Simulation summary

According to DFT (r2SCAN), Sb replacing Si at the coincidence heterointerface of the tetragonal polymorph of WSi2, (110) face, and the Ta-terminated (0001) face of WC-prototype TaN (substituting on the most compressed Si site, one solute atom per 0.71 nm², matched at 4:9 surface cells, rotated by 0.2°, TaN strained by 3.1% and 2.3%) (remark: not checked against measurements; an idealized interface, with no sites tried inside the TaN) has an impurity segregation energy with respect to a substitutional lattice site in bulk WSi2 (negative if bound) of 0.23 eV.